PBE+U gives Ni3NF12 (space group Im-3m) a net moment of 0.31 μB per atom.